{"compound": "P21/m TiS3(001) on I4/mmm Ca4Bi2O(001)", "method": "r2SCAN+rVV10", "interfacial work of separation [J m⁻²]": 0.68, "minimum atom–atom distance between film and substrate [Å]": 2.80, "dipole-induced potential shift at the interface [eV]": 0.93}
{"compound": "Pm-3m CsPbCl3(110) on Ia-3 Gd2O3(110)", "method": "r2SCAN+rVV10", "interfacial work of separation [J m⁻²]": 0.86, "minimum atom–atom distance between film and substrate [Å]": 2.19, "dipole-induced potential shift at the interface [eV]": 1.13}
{"compound": "W(110)/rock salt-type ZrC(001) interface", "method": "r2SCAN+rVV10", "interfacial work of separation [J m⁻²]": 3.67, "work of adhesion (capped at twice the metal surface energy) [J m⁻²]": 3.67, "contact angle [°]": 93, "equilibrium interface separation deq [Å]": 1.63}
{"compound": "Pnma SrCO3(100) on Pnma SrCaSi(001)", "method": "r2SCAN+rVV10", "interfacial work of separation [J m⁻²]": 1.14, "minimum atom–atom distance between film and substrate [Å]": 2.40, "dipole-induced potential shift at the interface [eV]": 0.07}
{"compound": "MgAl2Se4(0001)/Cu2HgSiSe4(010) stack", "method": "r2SCAN+rVV10", "interfacial work of separation [J m⁻²]": 0.24, "minimum atom–atom distance between film and substrate [Å]": 3.58, "dipole-induced potential shift at the interface [eV]": -0.04}
{"compound": "I-42m Ag2BaGeS4(100) on R-3m TlSbTe2(0001)", "method": "r2SCAN+rVV10", "interfacial work of separation [J m⁻²]": 0.26, "minimum atom–atom distance between film and substrate [Å]": 3.28, "dipole-induced potential shift at the interface [eV]": 0.66}
{"compound": "Sr2Ge(001)/As2Te3(100) stack", "method": "r2SCAN+rVV10", "interfacial work of separation [J m⁻²]": 0.99, "minimum atom–atom distance between film and substrate [Å]": 2.80, "dipole-induced potential shift at the interface [eV]": -1.72}
{"compound": "PtSn(10-11)/IrO2(110) stack", "method": "r2SCAN+rVV10", "interfacial work of separation [J m⁻²]": 2.36, "minimum atom–atom distance between film and substrate [Å]": 2.10, "contact potential difference [eV]": -1.51}
{"compound": "Rh(111)/CuAl2-type Ni2B(112) interface", "method": "r2SCAN+rVV10", "interfacial work of separation [J m⁻²]": 4.57, "work of adhesion (capped at twice the metal surface energy) [J m⁻²]": 4.57, "contact angle [°]": 45, "equilibrium interface separation deq [Å]": 1.74}
{"compound": "P63/mmc VP(10-10) on P-3m1 ZrTe2(0001)", "method": "r2SCAN+rVV10", "interfacial work of separation [J m⁻²]": 0.34, "minimum atom–atom distance between film and substrate [Å]": 2.87, "contact potential difference [eV]": -0.12}
{"compound": "hexagonal GaN(11-20)/La3TaO7(100) stack", "method": "r2SCAN+rVV10", "interfacial work of separation [J m⁻²]": 1.29, "minimum atom–atom distance between film and substrate [Å]": 1.91, "dipole-induced potential shift at the interface [eV]": 3.18}
{"compound": "ZnSnP2(110)/CdSiAs2(110) stack", "method": "r2SCAN+rVV10", "interfacial work of separation [J m⁻²]": 1.72, "d_min across the interface [Å]": 2.27, "dipole-induced energy shift at the interface [eV]": 0.11}